First-principles data

## Zr4TiC5 (C2/m), (100) surface, 9.5 Å film
PW91 results
mean density of states in a window of roughly ±0.2 eV centred on EF: 0.470 states/eV per atom